First-principles data

ZrTiSe4 (P2/m, monoclinic) by r2SCAN+SOC (remark: The undoped crystal's own electrons and holes change the coefficient by 10 μV/K or more up to 10¹⁹ per cm³ at 300 K, up to 10²⁰ at 600 K and up to 10²⁰ at 900 K, and the second set's often at heavier doping and lower temperature too. Those values hang on the overlap, and on giving electrons and holes the same relaxation time. r2SCAN can close a real gap. HSE06 gives these bands a gap of 0.23 eV) => 300 K thermoelectric power (TEP) without doping 20 μV/K, 600 K thermoelectric power (TEP) without doping 22 μV/K, 900 K thermoelectric power (TEP) without doping 22 μV/K
Ag2PdP2O7 (C2/c, monoclinic) by r2SCAN+SOC (remark: The undoped crystal's own electrons and holes change the coefficient by 10 μV/K or more up to 10¹⁸ per cm³ at 900 K, and the second set's often at heavier doping and lower temperature too. Those values hang on the gap, and on giving electrons and holes the same relaxation time. r2SCAN usually makes a gap too narrow. HSE06 gives these bands a gap of 3.13 eV) => undoped Seebeck coefficient along the best-conducting direction at 900 K -429 μV/K, Seebeck coefficient α without doping (second most conductive axis, T = 900 K) -373 μV/K, 900 K undoped thermopower along the axis of third-highest σ 245 μV/K
Ag2TeS3 (Cc) by r2SCAN+SOC => 900 K thermoelectric power (TEP) without doping -426 μV/K
HgCd3O4 (Pmn21, orthorhombic) by r2SCAN+SOC (remark: The undoped crystal's own electrons and holes change the coefficient by 10 μV/K or more up to 10²⁰ per cm³ at 300 K, up to 10²⁰ at 600 K and up to 10²¹ at 900 K, and the second set's often at heavier doping and lower temperature too. Those values, of which some even have their sign reversed, hang on the gap, and on giving electrons and holes the same relaxation time. r2SCAN usually makes a gap too narrow. HSE06 gives these bands a gap of 0.56 eV) => undoped a-axis Seebeck coefficient at 300 K -81 μV/K, undoped a-axis Seebeck coefficient at 600 K -63 μV/K, undoped a-axis Seebeck coefficient at 900 K -60 μV/K, Seebeck tensor component Sbb at 300 K without doping -83 μV/K, Seebeck tensor component Sbb at 600 K without doping -63 μV/K, Seebeck tensor component Sbb at 900 K without doping -59 μV/K